Computed values

We ran r2SCAN with HSE06 band edges on O on the N site (O(N)) in beta-strontium cyanamide and found that its ZPL (h⁺ capture at q = 0) is 2.99 eV, its dFC (hole capture, initial charge state 0) is 2.40 eV, its average phonon energy for hole capture in charge state 0 is 81 meV, its lower bound to the Huang-Rhys S factor for hole capture at a centre in charge state 0 is 29.8 and its classical nonradiative hole-trapping barrier (defect charge 0 before capture) is 0.04 eV.
We ran r2SCAN+rVV10 with HSE06 band edges on a vacant Te site (Va(Te)) in monoclinic ordered CuGaTe1.5S0.5 in C2 (2a position with (x, y, z) = (0, 0.73, 0)) (remark: further charges may be stable) and found that its number of unpaired electrons in the +2 charge state is 0.00, its number of unpaired electrons in the 0 charge state is 0.00, its number of unpaired electrons in the -1 charge state is 1 and its number of unpaired electrons in the -2 charge state is 0.00.